Al3In2N5 (R-3m) by PET-OMAD-S (machine-learned potential) -> volume 10.0 Å³/atom